Relaxed structures from a DFT study of a Si vacancy near the interface of Si4O5N2 on Si(001)

They can include metastable forms and reference structures, such as a clean host or a free molecule. Learned potentials proposed many of the starting structures, and made any amorphous part.

A periodic cell (H6N22O54Si153, charge -1, net moment 3 μB), relaxed in HSE06:
235
Lattice="11.5491 0 0 0 11.5491 0 -0.5436 -0.5228 28.8671" pbc="T T T"
O 10.935 7.094 0.145
O 0.421 11.27 0.202
O 3.172 11.336 0.153
Si 10.341 11.3 0.442
Si 4.778 11.18 0.493
Si 9.301 3.681 0.58
Si 2.24 3.599 0.66
Si 5.268 3.502 0.85
Si 4.626 8.141 0.847
Si 9.5 7.313 0.993
Si 2.344 7.639 1.1
Si 1.812 11.353 1.074
O 4.955 9.717 1.274
O 5.63 6.993 1.45
Si 9.525 1.573 1.763
Si 9.62 9.458 1.881
Si 5.446 1.398 1.964
Si 1.838 5.546 2.054
Si 1.819 1.835 2.205
Si 5.582 5.503 2.225
Si 9.35 5.38 2.251
Si 1.796 9.464 2.424
Si 7.537 0.529 2.73
Si 7.648 9.67 3.115
Si 11.304 1.831 3.384
Si 11.402 5.538 3.423
Si 11.312 9.452 3.513
Si 3.724 1.681 3.567
Si 7.474 5.373 3.64
Si 3.658 5.526 3.567
Si 3.608 9.461 3.829
Si 7.522 7.59 4.659
Si 11.338 7.493 4.807
Si 11.326 11.455 4.775
Si 3.736 3.625 4.929
Si 11.355 3.684 4.863
Si 7.522 0.961 4.994
Si 3.685 7.452 4.952
Si 3.677 11.428 5.015
Si 7.505 3.432 5.095
Si 9.407 0.046 6.144
Si 9.389 7.589 6.138
Si 1.669 -0.111 6.211
Si 5.67 0.036 6.213
Si 1.747 3.665 6.221
Si 1.701 7.522 6.213
Si 5.679 7.598 6.176
Si 9.477 3.76 6.313
Si 5.586 3.743 6.377
Si 9.399 9.582 7.448
Si 1.701 9.497 7.518
Si 5.648 9.572 7.49
Si 1.718 1.774 7.612
Si 1.725 5.616 7.591
Si 5.613 5.724 7.617
Si 9.443 5.722 7.596
Si 5.556 1.821 7.704
Si 9.51 1.833 7.661
Si 3.662 9.547 8.829
Si 7.532 9.539 8.896
Si 11.328 9.549 8.863
Si -0.147 1.8 9.021
Si 3.623 1.784 8.991
Si 7.534 1.794 8.965
Si 3.663 5.686 8.952
Si 7.53 5.671 8.97
Si 11.362 5.67 8.972
Si 3.64 -0.157 10.302
Si -0.168 -0.148 10.337
Si 7.519 -0.128 10.33
Si -0.168 3.732 10.33
Si 3.657 3.725 10.292
Si 7.516 3.717 10.29
Si 7.524 7.632 10.277
Si -0.178 7.655 10.262
Si 3.643 7.663 10.252
Si 5.587 3.713 11.635
Si 9.431 3.669 11.63
Si 9.458 7.646 11.623
Si 5.572 7.698 11.603
Si 1.759 -0.161 11.716
Si 5.556 -0.138 11.666
Si 9.451 -0.132 11.691
Si 1.763 3.705 11.676
Si 1.735 7.627 11.657
Si 9.475 5.649 12.835
Si 5.527 5.729 12.838
Si 5.553 1.782 13.017
Si 1.745 5.645 12.968
Si 1.74 1.781 13.069
Si 9.435 1.783 13.062
Si 1.795 9.491 13.114
Si 5.606 9.548 13.116
Si 9.441 9.52 13.083
Si 7.506 5.799 14.03
Si -0.224 5.472 14.248
Si 3.69 5.705 14.305
Si -0.192 1.729 14.444
Si 7.47 1.74 14.381
Si 3.668 1.831 14.44
Si -0.167 9.442 14.414
Si 3.71 9.476 14.541
Si 7.545 9.644 14.518
Si 7.319 3.879 15.274
Si -0.137 7.384 15.537
Si 7.518 7.561 15.583
Si 3.605 3.832 15.735
Si -0.201 -0.214 15.817
Si 3.724 -0.082 15.82
Si -0.273 3.638 15.826
Si 3.734 7.486 15.878
Si 7.605 0.002 16.059
Si 9.053 3.871 16.738
Si 5.617 4.455 16.791
Si 9.471 7.091 16.767
Si 5.777 6.804 16.944
Si 1.682 6.882 16.919
Si 1.735 0.199 17.021
H 1.717 1.697 17.03
Si 1.698 4.379 17.057
Si 5.561 -0.029 17.316
N 9.28 5.438 17.402
Si 9.661 -0.032 17.48
O 8.285 2.77 17.768
O 1.376 7.837 18.227
O 5.35 10.122 18.213
O 6.026 3.949 18.337
N 5.631 1.351 18.434
N 9.748 7.639 18.407
O 10.22 1.114 18.548
O 1.979 3.706 18.54
O 6.286 6.979 18.5
O 9.447 10.236 18.455
Si 6.888 2.599 18.601
Si 9.693 6.013 18.935
Si 1.836 -0.053 19.353
O 11.127 5.455 19.441
Si 9.369 8.939 19.416
N 3.549 -0.102 19.615
O 3.409 8.669 19.563
Si 4.417 9.944 19.553
Si 1.804 8.37 19.681
Si 4.527 1.322 19.798
N 1.035 1.484 19.943
Si 7.136 7.054 19.879
Si 10.862 1.31 20.042
Si 1.913 3.035 20.018
N 7.789 8.659 20.022
N 1.182 9.986 20.041
O 7.396 2.294 20.099
N 8.479 5.912 20.108
N 3.465 2.515 20.578
O 1.349 7.099 20.672
O 10.368 9.022 20.743
O 7.538 -0.319 20.841
Si 0.436 5.7 20.8
O 5.396 9.701 20.812
O 10.612 -0.02 20.912
O 10.146 2.474 20.918
H 6.137 6.817 20.922
O 1.314 4.293 20.953
Si 6.996 9.725 21.084
Si 7.032 1.175 21.236
Si -0.102 10.178 21.172
N 5.352 1.164 21.346
Si 9.008 5.624 21.711
N 10.738 5.851 22.005
H 2.894 0.492 22.08
Si 3.858 1.595 22.08
O 8.624 4.135 22.204
Si 9.244 2.651 22.277
O 7.976 1.648 22.456
O 8.09 6.67 22.53
O 7.278 9.229 22.61
O 0.54 10.333 22.658
O 5.628 7.345 23.326
Si 7.207 7.765 23.305
O 10.147 2.415 23.587
O 3.909 2.019 23.653
H 1.199 4.62 23.687
Si 10.946 6.101 23.7
O 10.804 7.674 24.081
Si 0.985 10.84 24.162
H 7.045 4.356 24.301
N 0.835 5.367 24.26
O 3.207 7.984 24.291
O 2.478 -0.087 24.369
O 9.623 5.481 24.418
O 0.008 0.488 24.612
Si 4.694 7.424 24.646
Si 3.563 1 24.922
Si 10.443 1.597 24.949
N 7.817 7.688 24.901
N 7.106 4.9 25.148
N 0.864 9.42 25.103
Si 8.375 6.033 25.296
O 4.9 0.211 25.373
O 4.615 5.955 25.354
Si 10.894 8.685 25.352
O 9.763 9.832 25.409
Si 2.172 8.405 25.492
O 9.153 0.833 25.554
N 5.362 8.539 25.759
Si 1.325 5.454 25.914
O 10.953 2.663 26.033
Si 7.032 8.752 26.024
N 7.235 10.475 26.023
O 1.751 6.99 26.148
O 3.046 1.887 26.172
Si 5.74 5.078 26.16
Si 8.868 10.932 26.217
O 2.482 4.401 26.314
Si 5.871 -0.171 26.637
O 2.942 9.253 26.607
N 5.107 3.601 26.749
O 10.865 7.844 26.727
N 8.86 6.092 26.915
Si 3.411 3.259 27.003
N -0.015 5.161 26.954
Si 4.435 8.966 27.119
O 6.36 1.2 27.347
Si -0.382 3.532 27.374
Si 10.455 6.416 27.403
O 6.296 5.889 27.465
O 7.399 8.275 27.534
N 5.024 10.426 27.814
O 9.227 10.922 27.789
Si 6.086 2.707 27.916
Si 7.624 6.702 27.952
O 4.37 7.703 28.118
O 0.824 2.829 28.168
O 7.524 3.284 28.368
O 9.976 3.488 28.432
H 1.311 7.284 28.583
N 3.246 3.123 28.744

A periodic cell (H6N22O54Si153, charge -2), relaxed in HSE06:
235
Lattice="11.5491 0 0 0 11.5491 0 -0.5436 -0.5228 28.8671" pbc="T T T"
O 10.953 7.044 0.146
O 3.141 11.423 0.086
O 0.435 11.243 0.214
Si 4.736 11.187 0.416
Si 10.358 11.249 0.457
Si 9.294 3.646 0.606
Si 2.242 3.593 0.688
Si 4.585 8.087 0.743
Si 5.277 3.435 0.883
Si 9.532 7.333 1.002
Si 2.316 7.673 1.117
O 4.862 9.685 1.064
Si 1.83 11.343 1.081
O 5.567 6.914 1.338
Si 9.494 1.503 1.783
Si 9.662 9.457 1.929
Si 5.443 1.306 1.984
Si 1.841 5.565 2.059
Si 1.81 1.827 2.221
Si 9.355 5.387 2.246
Si 5.551 5.487 2.212
Si 1.976 9.508 2.518
Si 7.415 9.416 2.693
Si 7.531 0.353 2.76
Si 11.289 1.824 3.395
Si 11.403 5.557 3.433
Si 11.416 9.483 3.501
Si 3.711 1.645 3.596
Si 7.465 5.433 3.615
Si 3.651 5.57 3.594
Si 3.99 9.494 3.721
Si 7.525 7.684 4.658
Si 11.324 -0.086 4.797
Si 11.348 7.526 4.811
Si 3.725 3.632 4.917
Si 11.348 3.693 4.862
Si 3.658 7.545 4.939
Si 7.494 0.984 4.979
Si 3.637 11.367 5.023
Si 7.49 3.492 5.125
Si 9.392 0.085 6.149
Si 9.386 7.616 6.138
Si 1.659 -0.084 6.236
Si 5.628 0.086 6.216
Si 1.743 3.678 6.226
Si 1.704 7.529 6.218
Si 5.661 7.625 6.16
Si 9.48 3.788 6.326
Si 5.558 3.774 6.393
Si 1.69 9.509 7.521
Si 5.643 9.602 7.477
Si 9.388 9.609 7.451
Si 1.705 1.795 7.628
Si 1.716 5.631 7.597
Si 5.605 5.764 7.619
Si 9.446 5.756 7.605
Si 5.546 1.852 7.721
Si 9.5 1.861 7.676
Si 3.658 9.566 8.823
Si 7.518 9.56 8.896
Si 11.32 9.568 8.865
Si -0.156 1.827 9.037
Si 3.611 1.807 9.004
Si 7.524 1.819 8.979
Si 3.656 5.704 8.957
Si 7.524 5.691 8.971
Si 11.359 5.684 8.987
Si -0.176 -0.13 10.342
Si 3.634 -0.142 10.303
Si 7.512 -0.112 10.335
Si 3.649 3.747 10.302
Si 7.511 3.742 10.301
Si -0.182 3.754 10.35
Si -0.188 7.674 10.267
Si 3.637 7.684 10.252
Si 7.517 7.652 10.278
Si 5.58 3.731 11.643
Si 9.42 3.687 11.646
Si 5.565 7.714 11.605
Si 9.449 7.662 11.627
Si 1.753 -0.145 11.718
Si 5.548 -0.123 11.67
Si 9.444 -0.117 11.696
Si 1.755 3.721 11.685
Si 1.729 7.644 11.658
Si 5.521 5.746 12.845
Si 9.466 5.667 12.845
Si 5.547 1.796 13.021
Si 1.739 5.663 12.973
Si 1.735 1.794 13.075
Si 9.427 1.796 13.071
Si 1.789 9.505 13.117
Si 9.434 9.533 13.088
Si 5.6 9.562 13.12
Si 7.498 5.813 14.041
Si -0.23 5.486 14.252
Si 3.684 5.718 14.311
Si -0.198 1.738 14.449
Si 7.462 1.75 14.389
Si 3.663 1.842 14.445
Si -0.172 9.453 14.418
Si 3.705 9.486 14.544
Si 7.54 9.654 14.523
Si 7.313 3.89 15.281
Si -0.141 7.397 15.542
Si 7.512 7.574 15.594
Si 3.601 3.842 15.739
Si -0.207 -0.204 15.823
Si 3.721 -0.072 15.823
Si -0.278 3.648 15.827
Si 3.731 7.497 15.886
Si 7.601 0.01 16.064
Si 9.05 3.879 16.74
Si 5.612 4.462 16.8
Si 9.469 7.1 16.771
Si 1.679 6.889 16.92
Si 1.732 0.205 17.024
H 1.713 1.703 17.043
Si 5.774 6.811 16.953
Si 1.693 4.386 17.057
Si 5.559 -0.026 17.317
N 9.281 5.446 17.405
Si 9.656 -0.028 17.487
O 8.285 2.78 17.777
O 1.371 7.838 18.234
O 5.35 10.125 18.216
O 6.022 3.952 18.347
N 5.63 1.353 18.439
N 9.75 7.643 18.414
O 1.974 3.709 18.541
O 6.286 6.979 18.51
O 9.444 10.24 18.465
O 10.215 1.116 18.559
Si 6.887 2.602 18.606
Si 9.698 6.016 18.936
Si 1.835 -0.053 19.353
O 11.133 5.458 19.443
Si 9.37 8.941 19.424
N 3.549 -0.102 19.618
O 3.409 8.669 19.565
Si 4.416 9.944 19.554
Si 1.803 8.37 19.685
Si 4.526 1.322 19.801
N 1.035 1.484 19.947
Si 7.142 7.049 19.886
Si 1.912 3.035 20.017
N 7.791 8.657 20.03
N 1.182 9.986 20.043
Si 10.861 1.309 20.05
O 7.397 2.289 20.102
N 8.485 5.906 20.11
N 3.464 2.516 20.575
O 1.352 7.098 20.677
O 10.37 9.022 20.75
Si 0.44 5.698 20.806
O 5.394 9.698 20.814
O 7.533 -0.324 20.853
O 10.614 -0.023 20.918
O 10.149 2.469 20.932
H 6.143 6.808 20.927
O 1.317 4.292 20.954
Si 6.993 9.718 21.093
Si 7.029 1.173 21.243
Si -0.098 10.177 21.178
N 5.349 1.166 21.35
Si 9.015 5.615 21.714
N 10.744 5.838 22.01
H 2.893 0.491 22.076
Si 3.852 1.598 22.08
O 8.625 4.127 22.207
Si 9.245 2.644 22.291
O 7.973 1.645 22.462
O 8.098 6.668 22.519
O 7.267 9.216 22.616
O 0.551 10.332 22.659
O 5.633 7.307 23.314
Si 7.206 7.747 23.306
O 3.887 2.034 23.647
O 10.145 2.403 23.6
H 1.182 4.573 23.704
Si 10.95 6.078 23.711
O 10.814 7.651 24.087
Si 0.994 10.829 24.169
H 7.037 4.349 24.307
N 0.837 5.337 24.268
O 3.209 7.943 24.28
O 2.485 -0.09 24.37
O 9.618 5.463 24.413
O 0.015 0.477 24.612
Si 4.702 7.396 24.639
Si 3.569 1.004 24.92
N 7.824 7.671 24.894
Si 10.45 1.583 24.965
N 0.871 9.399 25.091
N 7.112 4.88 25.161
O 4.929 0.231 25.324
Si 8.377 6.017 25.305
O 4.63 5.934 25.359
Si 10.903 8.667 25.357
O 9.775 9.816 25.407
Si 2.176 8.378 25.482
O 9.165 0.815 25.567
N 5.371 8.539 25.718
Si 1.328 5.427 25.927
O 10.966 2.646 26.045
Si 7.036 8.743 26.01
N 7.249 10.465 26.003
O 1.747 6.968 26.142
O 3.062 1.877 26.18
Si 5.751 5.064 26.183
Si 8.881 10.91 26.229
O 2.49 4.384 26.335
Si 5.883 -0.172 26.6
O 2.946 9.246 26.576
O 10.877 7.826 26.731
N 5.111 3.593 26.778
N 8.87 6.089 26.917
Si 3.417 3.243 27.036
N -0.018 5.134 26.957
Si 4.441 8.948 27.087
O 6.375 1.193 27.32
Si -0.379 3.507 27.397
Si 10.465 6.397 27.409
O 6.324 5.876 27.474
O 7.395 8.27 27.519
N 5.015 10.43 27.75
O 9.241 10.885 27.796
Si 6.09 2.683 27.934
Si 7.64 6.707 27.967
O 4.357 7.627 28.009
O 0.845 2.827 28.177
O 7.526 3.268 28.383
O 9.98 3.424 28.453
H 1.218 7.35 28.628
N 3.256 3.088 28.772

A periodic cell (H12N44O108Si307), relaxed in HSE06:
471
Lattice="11.5491 11.5491 0 -11.5491 11.5491 0 -0.5436 -0.5228 28.8671" pbc="T T T"
O -0.56 7.12 0.098
O -8.473 11.33 0.104
O 0.533 11.307 0.184
O -0.671 18.736 0.187
O -11.274 11.33 0.349
Si -6.865 11.135 0.434
Si -1.103 11.313 0.389
O 3.372 11.371 0.365
Si -2.225 3.787 0.573
Si 10.192 11.383 0.556
Si -2.27 15.235 0.584
Si 2.23 3.54 0.66
O 5.28 5.988 0.724
Si 4.652 7.485 0.736
Si -7.011 8.131 0.731
Si 5.007 11.353 0.652
Si 2.228 15.162 0.656
Si -6.319 14.709 0.833
Si 5.252 15.212 0.835
Si -1.984 7.356 0.934
Si -2.119 18.899 1.023
Si 2.276 19.172 1.046
Si 2.341 7.545 1.07
Si -9.799 11.351 1.086
Si 1.903 11.359 1.111
O -6.702 9.679 1.201
O -5.964 7.073 1.383
Si -2.019 13.075 1.74
Si -1.793 9.467 1.827
O 5.625 8.134 1.858
Si 9.541 13.32 1.863
Si -6.143 12.718 1.989
Si 1.815 17.101 2.048
Si -2.042 21.051 1.99
Si 1.822 5.492 2.057
Si 5.492 13.257 2.079
Si -6.053 16.645 2.119
Si -2.159 5.483 2.23
Si -9.708 13.361 2.23
Si 1.817 13.399 2.213
Si -2.189 16.936 2.248
Si 5.558 17.168 2.184
Si 5.573 9.712 2.34
Si 1.885 9.429 2.384
Si 1.766 20.992 2.395
Si -4.005 12.003 2.768
Si -3.834 9.61 2.939
Si 7.566 13.312 3.295
Si -0.187 1.857 3.428
Si -0.134 5.543 3.435
Si -0.25 13.373 3.384
Si -0.149 17.092 3.434
Si 3.666 5.512 3.546
Si -4.069 5.673 3.533
Si -0.146 9.45 3.509
Si 7.624 9.583 3.463
Si -4.125 16.871 3.541
Si -0.25 21.001 3.535
Si -7.815 13.209 3.593
Si 3.693 13.307 3.605
Si 3.647 17.128 3.552
Si -7.962 9.487 3.8
Si 3.727 9.561 3.766
Si -4.006 7.794 4.668
Si -4.044 19.021 4.748
Si -0.175 7.502 4.806
Si -0.201 11.455 4.775
Si 7.582 11.482 4.831
Si 11.357 11.45 4.797
Si 7.527 15.228 4.796
Si -0.2 19.038 4.824
Si -0.156 3.701 4.878
Si 3.717 7.496 4.887
Si -7.806 15.177 4.934
Si -0.196 15.23 4.861
Si 3.703 15.238 4.93
Si 3.677 19.043 4.938
Si -7.878 11.419 5.039
Si 3.653 11.475 5.034
Si -4.028 12.526 5.01
Si -4.043 15.008 5.134
Si -2.126 7.631 6.128
Si -2.122 11.608 6.147
Si -2.108 3.732 6.199
Si 1.772 3.67 6.24
Si 1.747 7.537 6.188
Si -5.874 7.647 6.158
Si 5.642 7.555 6.216
Si -9.867 11.435 6.243
Si 1.668 11.455 6.238
Si 5.657 11.457 6.229
Si 9.476 11.479 6.208
Si -5.883 11.594 6.229
Si 1.735 15.236 6.236
Si 5.649 15.262 6.234
Si -2.132 19.083 6.17
Si 1.711 19.083 6.226
Si -2.055 15.301 6.329
Si -5.974 15.281 6.399
Si -5.881 5.695 7.534
Si -2.127 5.697 7.528
Si 1.717 9.496 7.521
Si 9.444 9.505 7.514
Si -5.893 9.587 7.514
Si -2.134 9.599 7.465
Si 1.711 21.042 7.543
Si -2.09 1.821 7.597
Si 1.722 1.778 7.623
Si 1.756 5.633 7.579
Si 5.621 9.507 7.552
Si 1.733 13.34 7.619
Si 5.634 13.349 7.603
Si -2.091 17.241 7.634
Si 1.732 17.176 7.6
Si 5.609 5.695 7.654
Si -5.993 13.366 7.727
Si -2.025 13.38 7.677
Si -7.877 9.549 8.844
Si -4.007 5.669 8.941
Si -0.193 5.669 8.914
Si -4.004 9.54 8.907
Si 3.649 9.521 8.87
Si 7.54 9.515 8.915
Si -0.203 9.553 8.866
Si 3.688 13.328 8.923
Si 3.711 17.22 8.901
Si -0.189 21.063 8.911
Si -0.182 1.798 8.972
Si 3.663 5.678 8.979
Si -7.927 13.328 9.008
Si -4.007 13.337 8.976
Si 7.538 13.335 8.956
Si -0.129 13.352 9.032
Si -4.013 17.21 8.992
Si -0.167 17.217 8.995
Si -7.874 7.642 10.232
Si -0.182 7.641 10.241
Si -0.175 -0.14 10.325
Si -4.023 3.718 10.271
Si -0.175 3.731 10.289
Si 3.661 3.717 10.309
Si -4.014 7.622 10.268
Si 3.641 7.646 10.284
Si 7.533 7.619 10.303
Si -7.902 11.39 10.317
Si -4.019 11.418 10.342
Si -0.151 11.402 10.342
Si 3.666 11.406 10.285
Si 7.527 11.413 10.327
Si -4.023 15.257 10.306
Si -0.153 15.277 10.343
Si 3.697 15.262 10.252
Si -0.156 19.182 10.304
Si -2.109 3.673 11.611
Si -2.083 7.64 11.614
Si -5.961 7.692 11.598
Si 5.578 7.694 11.621
Si -2.105 15.216 11.639
Si -5.954 15.258 11.645
Si 5.604 15.262 11.623
Si -2.081 19.188 11.643
Si 1.75 3.697 11.661
Si 1.723 7.611 11.658
Si -9.795 11.392 11.709
Si -5.983 11.41 11.674
Si -2.083 11.417 11.694
Si 1.782 11.398 11.705
Si 5.568 11.411 11.666
Si 9.456 11.416 11.691
Si 1.799 15.244 11.654
Si 1.772 19.154 11.658
Si -2.063 5.645 12.827
Si -6.007 5.724 12.835
Si 5.538 5.723 12.848
Si -2.062 17.191 12.848
Si 1.741 5.633 12.965
Si -5.985 13.329 13.025
Si 5.568 13.334 13.013
Si 1.775 17.177 12.966
Si -2.104 1.789 13.052
Si 1.741 1.78 13.065
Si -9.744 9.484 13.101
Si -5.931 9.544 13.114
Si -2.096 9.515 13.077
Si 1.805 9.492 13.099
Si 9.448 9.521 13.089
Si 5.616 9.552 13.122
Si -2.099 13.33 13.068
Si 1.76 13.332 13.065
Si -4.028 5.798 14.023
Si -4.033 17.346 14.036
Si -0.22 5.468 14.248
Si -0.201 17.013 14.245
Si 3.69 5.701 14.299
Si 3.709 17.249 14.308
Si -0.187 1.727 14.44
Si -0.152 9.446 14.405
Si -4.066 13.29 14.384
Si -0.174 13.281 14.443
Si 7.483 13.297 14.375
Si -7.878 13.383 14.435
Si 3.683 13.383 14.439
Si -0.153 20.983 14.409
Si -7.831 9.478 14.533
Si 3.716 9.478 14.537
Si -3.99 9.642 14.512
Si 7.554 9.649 14.524
Si -4.222 3.885 15.271
Si -4.221 15.428 15.277
Si -0.123 7.388 15.527
Si -0.124 18.927 15.535
Si -4.016 7.56 15.575
Si 7.528 7.562 15.585
Si 3.604 3.834 15.732
Si 3.612 15.38 15.74
Si -0.27 3.635 15.824
Si -11.741 11.332 15.809
Si -0.186 11.338 15.813
Si -7.818 11.469 15.812
Si 3.734 11.471 15.82
Si -0.262 15.187 15.829
Si -7.803 7.489 15.874
Si 3.742 7.486 15.871
Si -3.931 11.549 16.057
Si 7.614 11.563 16.059
Si -2.487 3.875 16.736
Si -2.487 15.422 16.741
Si -2.063 7.097 16.761
Si -5.93 16.005 16.787
Si 5.623 16.011 16.788
Si -2.069 18.636 16.768
Si -5.758 6.809 16.938
Si 5.783 6.806 16.942
Si 1.692 6.891 16.917
Si 1.695 18.432 16.919
Si -9.806 11.752 17.013
Si 1.746 11.756 17.023
H -9.827 13.251 17.009
H 1.724 13.255 17.02
Si 1.699 4.385 17.051
Si 1.705 15.932 17.062
Si -5.977 11.516 17.307
Si 5.571 11.534 17.32
N -2.251 5.443 17.395
N -2.267 16.986 17.411
Si -1.874 11.52 17.476
Si 9.669 11.523 17.473
O -3.258 2.775 17.763
O -3.256 14.314 17.761
O 1.389 7.855 18.219
O -6.196 10.117 18.197
O 5.362 10.139 18.217
O 1.383 19.382 18.227
O -5.517 15.498 18.328
O 6.039 15.514 18.333
N -1.78 7.644 18.4
O -2.082 10.238 18.448
O 9.449 10.242 18.445
N -5.905 12.897 18.422
N 5.636 12.917 18.434
N -1.805 19.194 18.404
O -1.316 1.122 18.534
O 1.985 3.708 18.528
O -5.239 6.982 18.488
O 6.282 6.987 18.499
O -1.314 12.665 18.542
O 1.984 15.271 18.549
Si -4.654 14.148 18.594
Si 6.896 14.161 18.601
Si -1.834 6.018 18.927
Si -1.866 17.571 18.946
Si -9.706 11.5 19.346
O -0.399 5.459 19.43
Si -2.159 8.944 19.413
Si 1.845 11.511 19.359
Si -2.181 20.498 19.41
Si -7.125 9.942 19.542
O -0.436 17.014 19.462
O -8.135 8.669 19.562
O 3.422 8.686 19.557
Si 4.427 9.962 19.557
N -7.991 11.447 19.6
N 3.558 11.465 19.617
Si 1.818 8.384 19.676
Si 1.808 19.923 19.681
Si -7.011 12.869 19.784
Si 4.531 12.891 19.802
N 1.045 1.49 19.935
Si -4.391 7.058 19.87
N 1.042 13.047 19.945
Si -4.423 18.625 19.882
Si -0.679 1.319 20.032
Si 1.926 3.038 20.008
N -3.741 8.665 20.012
N 7.788 8.678 20.019
N -10.363 9.992 20.031
N 1.195 9.999 20.047
Si -0.68 12.868 20.041
Si 1.914 14.602 20.029
N -3.045 5.918 20.103
O -4.148 13.853 20.093
O 7.405 13.86 20.098
N -3.082 17.485 20.121
N -8.07 14.066 20.56
N 3.469 14.084 20.588
O 1.371 7.107 20.661
O -1.165 9.031 20.743
O 1.343 18.661 20.678
O -1.181 20.578 20.735
Si 0.462 5.707 20.788
O -6.138 9.703 20.796
O 5.402 9.72 20.82
O -3.997 11.239 20.827
O 7.546 11.247 20.84
Si 0.426 17.265 20.817
O -1.392 2.48 20.916
O 1.338 4.301 20.944
H -5.39 6.818 20.912
H 6.125 6.851 20.927
O -0.925 11.54 20.917
O 10.614 11.536 20.896
O -1.403 14.035 20.907
O 1.305 15.857 20.964
Si -4.539 9.734 21.067
Si 7.003 9.744 21.087
Si -0.089 10.189 21.178
Si -4.509 12.73 21.228
Si 7.039 12.741 21.236
Si -0.1 21.735 21.157
N -6.188 12.709 21.333
N 5.36 12.732 21.348
Si -2.511 5.632 21.705
Si -2.557 17.197 21.726
N -0.779 5.857 21.999
N -0.825 17.432 22.025
H -8.651 12.049 22.066
H 2.901 12.066 22.095
Si -7.682 13.147 22.06
Si 3.87 13.164 22.088
O -2.9 4.149 22.209
O -2.926 15.699 22.205
Si -2.294 2.66 22.274
Si -2.304 14.216 22.266
O -3.567 13.207 22.45
O -3.429 6.678 22.526
O 7.98 13.214 22.456
O -4.258 9.24 22.596
O 7.293 9.25 22.614
O -11.01 10.345 22.645
O -3.485 18.229 22.56
O 0.55 10.348 22.672
O -5.904 7.348 23.297
Si -4.326 7.775 23.282
Si 7.202 7.799 23.331
O 5.616 7.42 23.39
O -1.404 2.417 23.591
O -7.629 13.576 23.632
O -1.394 13.986 23.574
H 1.319 4.724 23.662
Si -0.559 6.126 23.688
O 3.938 13.581 23.666
H 1.172 16.211 23.719
Si -0.634 17.685 23.721
O -0.704 7.707 24.045
Si -10.569 10.851 24.146
O -0.8 19.253 24.122
Si 1.003 10.868 24.168
H -4.493 4.376 24.285
N 0.889 5.41 24.266
O -8.344 7.978 24.265
H -4.487 15.898 24.337
N 0.802 16.955 24.293
O -1.88 5.511 24.42
O 3.224 8.074 24.368
O -9.074 11.473 24.35
O 2.497 11.484 24.386
O -1.95 17.048 24.439
O 0 0.489 24.613
Si -6.846 7.438 24.608
O 0.033 12.074 24.614
Si 4.697 7.486 24.72
N -3.717 7.7 24.881
Si -7.982 12.555 24.892
Si 3.573 12.577 24.937
Si -1.091 13.177 24.936
N -3.745 19.273 24.934
Si -1.098 1.612 24.954
N -4.42 4.913 25.136
N 0.883 9.462 25.137
N 0.853 20.978 25.086
N -4.458 16.472 25.166
Si -3.151 6.05 25.27
Si -0.636 8.713 25.316
O 4.634 17.526 25.334
Si -3.191 17.609 25.317
O 4.596 5.993 25.385
O -1.778 9.85 25.357
O -6.643 11.77 25.354
O 4.893 11.787 25.436
Si -0.662 20.262 25.389
O 9.772 9.869 25.529
O -2.377 12.407 25.547
Si 2.169 19.969 25.458
Si 2.189 8.466 25.573
O 9.172 12.42 25.614
N -6.173 8.569 25.708
Si 1.37 5.488 25.924
N 5.355 8.579 25.871
Si 1.305 17.043 25.938
O -0.57 2.688 26.021
Si -4.504 8.767 25.995
N -4.292 10.487 26.02
N 7.239 10.523 26.049
O -0.594 14.257 26.02
Si -5.79 5.108 26.141
Si 7.035 8.799 26.063
O -8.494 13.453 26.137
O 1.795 7.023 26.199
Si -2.655 10.947 26.185
O 3.043 13.478 26.177
Si -5.823 16.653 26.171
O 1.754 18.574 26.163
Si 8.862 10.983 26.29
O 2.468 15.99 26.315
O 2.5 4.422 26.384
O -8.602 9.309 26.535
Si -5.665 11.389 26.608
O -0.673 7.865 26.689
O 2.939 9.306 26.721
Si 5.893 11.432 26.679
N 5.108 15.192 26.747
N -6.442 15.175 26.798
O -0.666 19.417 26.766
N 0.008 5.184 26.928
N -2.673 6.114 26.894
N -2.69 17.666 26.94
Si -7.119 8.993 27.05
Si -8.134 14.788 27.019
Si 3.408 14.856 26.991
N -0.022 16.742 27.011
Si 4.439 9.048 27.236
O -5.122 12.76 27.283
Si -0.372 3.564 27.352
Si -1.072 6.437 27.357
O 6.375 12.812 27.382
Si -0.397 15.098 27.376
O -5.261 17.534 27.424
Si -1.105 18.005 27.443
O -5.235 5.911 27.456
O -4.152 8.297 27.514
O 7.45 8.336 27.57
N -6.546 10.444 27.786
O -2.236 10.915 27.75
Si -3.905 6.729 27.923
N 5.096 10.495 27.913
O 9.125 11.017 27.892
Si -5.467 14.228 27.908
Si 6.085 14.322 27.926
Si -3.931 18.297 27.949
O -7.233 7.704 28.015
O 0.786 2.828 28.186
O 0.799 14.382 28.18
O 4.381 7.83 28.278
O -4.034 3.349 28.407
O -1.582 3.572 28.395
O -4.082 14.877 28.431
O -1.606 15.004 28.419
H 1.299 7.232 28.567
H 1.199 18.848 28.554
N -8.32 14.495 28.745
N 3.229 14.741 28.738
